First-principles data

* an S vacancy near the interface of amorphous Al2O3 on monolayer MoS2, 1.5 Å into the monolayer MoS2 from interface 2, at a site bonded to 3 Mo: HSE06+D3(BJ) (remark: one site in one model; a nearby site is lower; a lower state of another sort isn't counted; a broken-symmetry spin state; this method missed its lab check; includes rebonding) ΔQ (-1/-2) 2.9 amu^½ Å